Simulation summary

- F on O's site in amorphous InGaZnO4, at an O site originally bonded to Ga at 1.92 Å, Zn at 1.94 Å, Zn at 1.99 Å, Zn at 2.06 Å: HSE06 hybrid DFT (remark: a learned potential made the glass; not checked against measurements; one site in one model) O-vacancy filling reaction energy vs. ½F2 (q_empty = 0, q_filled = +1, E_F at CBM, favorable below zero) -4.30 eV, O-vacancy filling reaction energy vs. ½F2 (q_empty = +2, q_filled = +1, E_F at CBM, favorable below zero) -4.81 eV